Calculated properties

formula & symmetry & functional & result \\
\hline
Ag1 Bi2 Ir1 O6 & R3, rhombohedral & HSE & calculated band gap 0.11 eV \\
I7 Ta3 Te1 & P3m1, trigonal & r²SCAN+rVV10 & nearest neighbours (Ta–Te) 2.71 Å; nearest neighbours (Ta–I) 2.74 Å \\
Cd1 Na2 S4 Th1 & P2/m, monoclinic & r²SCAN & mean electron effective mass 1.00 m_e \\
I6 Mn1 Pb2 & P-31m, trigonal & r²SCAN+U+rVV10 & electron mass (in the ab plane) 0.34 m_e; electron mass (along c) 1.9 m_e \\
Ge1 N2 Sr2 & P42/mbc, tetragonal & r²SCAN & states at the Fermi level per eV per atom of its element (Sr 4d) 0.015; states at the Fermi level per eV per atom of its element (Ge 4s) 0.010; states at the Fermi level per eV per atom of its element (Ge 4p) 0.040; states at the Fermi level per eV per atom of its element (N 2p) 0.034 \\
MgIrGa3 & P21/m & r²SCAN & plasma frequency 4.26 eV; rms Fermi velocity 6.69 ×10⁵ m/s; resistivity times mean free path 19.3 ×10⁻¹⁶ Ω m²; lowest plasma frequency 3.49 eV; highest plasma frequency 4.77 eV; resistivity times mean free path along best axis 15.2 ×10⁻¹⁶ Ω m² \\
Ce1 H1 N1 & F-43m, cubic & r²SCAN & electrons per atom (filled shells, H 1s) 1.1; band centre from the valence band top (filled shells, H 1s) -2.20 eV \\
Ti2AgAl & P4/mmm & r²SCAN & plasma frequency 4.59 eV; rms Fermi velocity 4.82 ×10⁵ m/s; resistivity times mean free path 12.4 ×10⁻¹⁶ Ω m²; lowest plasma frequency 3.73 eV; highest plasma frequency 4.97 eV; resistivity times mean free path along best axis 11.0 ×10⁻¹⁶ Ω m² \\